Calculated properties

According to RPBE//r2SCAN+rVV10, the reaction GeH2(g) + H* → GeH3* (insertion in a surface bond) at a surface Si atom at a step's edge on H-covered Si(001)-2×1 with unrebonded SB steps (4.73 nm² cell) (remark: not checked against measurements) has a binding energy before reaction (negative if bound) of -0.29 eV and an energy change on going from the separated reactants to the product of -1.35 eV.
At the r2SCAN+rVV10 level, the etch step (*O)SiF3 + HF(g) → *OH + SiF4(g) (HF breaking the last Si-O back bond, with a neighbouring group of the surface as the proton's relay; once the site has reacted with 2 HF) on amorphous SiO₂ with a free OH density of 1.4 nm⁻² (Si site with initial Si-F bond lengths of 1.56, 1.57 and 1.58 Å and Si-O of 1.59 Å, cleavage of the 1.59 Å bond, 1.45 nm² surface cell) (remark: not checked against measurements; one patch of a glass that a learned potential made; one site of one small amorphous model; the surface is metastable, as it has a lower form) shows a binding energy of the reactant to the surface (negative if bound) of -0.50 eV, an energy of the separated products relative to the separated reactants of 0.00 eV, a rxn energy (sep. reactants → sep. products, best site found) of -0.11 eV, a reaction energy before product desorption (relative to isolated reactants) of -0.35 eV and an energy required to desorb the volatile reaction product of 0.35 eV.